First-principles data

We ran r²SCAN on r²SCAN+rVV10 geometries on a surface Hf atom (bonded to 6 O, and to O of the adsorbate; 4.0 Å below the adsorbate-free surface's top heavy atom) beside intact adsorbed acetylacetone (enol) on amorphous HfO2 with 6.7 F per nm² (coverage 0.84 per nm²) (remark: one small patch, and a learned potential made the glass; the surface is metastable, as it has a lower form) and found that its Bader charge of Hf (ground state) is 2.60 e and its Bader charge of Hf (with the core hole, counting its charge) is 2.75 e.